DFT results

C40 VSi2 in P6422 by r2SCAN meta-GGA (remark: the magnetic order is undecided) => magnetization M 0.06 μ_B/atom
monoclinic Li3Ga2BH12 in C2, #5 by a learned potential, on a structure that the potential relaxed and DFT didn't => volume after relaxation with a machine-learning interatomic potential instead of DFT 10.55 Å3/atom, MLFF formation energy E_form of the MLFF-optimised structure without DFT re-optimisation -0.199 eV/atom, ΔE_MLIP vs. competing phases (MLIP-relaxed, not DFT-relaxed) 35 meV/atom
hexagonal SrB2C6 in P6/mmm, #191 by DFT-LDA => magnetization M 0.00 μ_B/atom
orthorhombic NiMn2PtO6 (nickel manganese platinum oxide) in Cmmm, #65 by r2SCAN+U => max. atomic moment 2.89 μB, saturation magnetization 0.49 T, spin polarization ratio at the Fermi energy (absolute value) 82 %, min(E_non-FM) − EFM -10 meV per magnetic atom
CaBi2IBr3 in P21/m by r2SCAN+rVV10 => atomic volume 36.5 Å3/atom
tetragonal Ca2Ge2Si in I4_1/amd, #141 by r2SCAN meta-GGA => atomic volume 22.6 Å3/atom
monoclinic LiFeNbO4 (lithium iron niobium oxide) in Cm, #8 by r2SCAN+U => max. atomic moment 3.39 μB, saturation magnetization 0.00 T, min(E_non-FM) − EFM -35 meV per magnetic atom
cubic perovskite CsHgF3 in Pm-3m, #221 by r2SCAN meta-GGA => calculated direct gap Eg^dir 3.45 eV
orthorhombic CsPO3 in C222_1, #20 by r2SCAN meta-GGA => clamped-ion permittivity ε∞ computed with the r2SCAN functional 2.36
monoclinic CsBSe3 in P2_1/c, #14 by r2SCAN meta-GGA => density 4.25 g/cm³, decomposition energy ΔEd (compound minus competing phases) -8 meV/atom, cohesive energy 3.59 eV/atom
TbTaO4 in P2/c by GGA-PBE (remark: 4f moments left out) => magnetization M 0.00 μ_B/atom
TiCu2 in Cmcm by r2SCAN meta-GGA => magnetization M 0.00 μ_B/atom
tetragonal Cs2IrH5 (cesium iridium hydride) in P4/mmm, #123 by HSE06 hybrid DFT => calculated Eg 1.92 eV
tetragonal intermetallic La2MgMnNi8 in I-42d, #122 by r2SCAN meta-GGA => density 7.83 g/cm³, decomposition energy ΔEd (compound minus competing phases) 39 meV/atom, cohesive energy 4.39 eV/atom, total DOS at the Fermi energy 0.71 per eV per atom
triclinic MnVMoO6 (manganese vanadium molybdenum oxide) in P1, #1 by r2SCAN meta-GGA => heat of formation -2.19 eV/atom
hexagonal GdAuSb (gadolinium gold antimonide) in P6_3/mmc, #194 by r2SCAN+rVV10 => atomic volume 24.5 Å3/atom